Calculated properties

| formula | symmetry | case | functional | remark | harmonic mode frequency ω (72-site supercell, Brillouin zone sampled at one point) [cm⁻¹] |
|---|---|---|---|---|---|
| calcium fluoride | No. 225 | F interstitial next to a Na substitutional on Ca, charge 0, Cs symmetry, local vibrational mode: the highest of 3, an asymmetric F-F-F stretch | PBEsol at r²SCAN's lattice | the structure may be metastable in r2SCAN; the structure changed as it relaxed | 604 |